Calculated properties

At the DFT-r2SCAN level, an O atom (bonded to 3 In; 3.23 Å from the defect) at an O vacancy (charge 0; the missing O was bonded to 2 In and 2 Zn; nearest metals In at 1.6 Å, In at 1.9 Å, Zn at 2.4 Å, Zn at 3.1 Å and Ga at 3.6 Å) in InGaZnO4 (amorphous, low density, 5.53 g/cm³) (remark: not checked against measurements; a learned potential made the glass; with the core hole its sign may differ) shows an O 1s binding energy shift in the initial-state approximation, relative to the O mean in the pristine film of -0.81 eV and an initial-state ΔBE(O 1s) vs. the same atom without the defect of -0.19 eV.